Calculated properties

Compound & Space group & Case & Theory & Remark & Surface energy [J/m²] \\
\hline
rock-salt LiCl (110) surface & Fm-3m, #225 & 12.6 Å film & DFT (PBEsol) & - & 0.38 \\
Li2TaNbO6 (11-20) surface & R-3, #148 & 5.2 Å film & DFT (PBEsol) & doubtful: it includes the strain energy of another functional's geometry & 1.00 \\